Calculated properties

1. gaseous GeO(OH)2⁻, doublet, anion of: dihydroxooxogermanium: ωB97X-D3(BJ) min ρ_spin(OH ligand, Hirshfeld) 0.08, highest sum of Hirshfeld atomic spin populations over one hydroxo ligand 0.10
2. gaseous ZrCl(OH)3⁺, doublet, cation of: chlorotrihydroxozirconium: ωB97X-D3(BJ) (remark: a structure keeps a stray imaginary mode) min ρ_spin(OH ligand, Hirshfeld) 0.00, highest sum of Hirshfeld atomic spin populations over one hydroxo ligand 0.41
3. gaseous InCl(OH)2⁺, doublet, cation of: chlorodihydroxoindium: ωB97X-D3(BJ) min ρ_spin(OH ligand, Hirshfeld) 0.00, highest sum of Hirshfeld atomic spin populations over one hydroxo ligand 0.98
4. gaseous GeH(OH)2, name: hydridodihydroxogermanium: ωB97X-D3(BJ) min ρ_spin(OH ligand, Hirshfeld) 0.10, highest sum of Hirshfeld atomic spin populations over one hydroxo ligand 0.11
5. gaseous SiMe(OH)2, name: dihydroxo(methyl)silicon: ωB97X-D3(BJ) min ρ_spin(OH ligand, Hirshfeld) 0.08, highest sum of Hirshfeld atomic spin populations over one hydroxo ligand 0.10
6. gaseous SnH(OH)3⁻, doublet, anion of: hydridotrihydroxotin: ωB97X-D3(BJ) min ρ_spin(OH ligand, Hirshfeld) 0.02, highest sum of Hirshfeld atomic spin populations over one hydroxo ligand 0.18
7. gaseous GeF2(OH)2⁺, doublet, cation of: difluorodihydroxygermane: ωB97X-D3(BJ) min ρ_spin(OH ligand, Hirshfeld) 0.07, highest sum of Hirshfeld atomic spin populations over one hydroxo ligand 0.92
8. gaseous AlMe(OH)2⁻, doublet, anion of: dihydroxo(methyl)aluminium: ωB97X-D3(BJ) (remark: the ion is at best metastable) min ρ_spin(OH ligand, Hirshfeld) 0.05, highest sum of Hirshfeld atomic spin populations over one hydroxo ligand 0.09
9. gaseous AlCl(OH)2⁺, doublet, cation of: chlorodihydroxoaluminium: ωB97X-D3(BJ) min ρ_spin(OH ligand, Hirshfeld) 0.00, highest sum of Hirshfeld atomic spin populations over one hydroxo ligand 0.48